Lu3Li3SeS5 (Cm) was studied in optB86b-vdW (remark: doubtful: it includes the strain energy of another functional's geometry), where its energy of mixing from LiLuS2 and LiLuSe2 in the R-3m structure equals 3.750 meV/atom.